Calculated properties

[transition-state theory on optB88-vdW//r2SCAN+rVV10 (no better than guessing on published processes)] bare Mo(110) as against amorphous SiO₂ with 4.1 × 10¹⁴ OH/cm², initial uptake of HfCl4 after the inhibitor bis(dimethylamino)dimethylsilane (100 Pa; a full layer wherever it stays), under 10 Pa of precursor (remark: r2SCAN+rVV10 missed its lab check on sticking probabilities; first steps on ideal surfaces, not a film's selectivity; one patch of a glass that a learned potential made; the slab has a lower form; this approach missed its lab check on selectivity; uptake on Mo(110) is rough; uptake on SiO2 is rough): log10 of the Mo(110)/SiO₂ uptake rate ratio at 150 °C = -5.3, log10 of the Mo(110)/SiO₂ uptake rate ratio at 250 °C = -4.7, log10 of the Mo(110)/SiO₂ uptake rate ratio at 350 °C = -3.9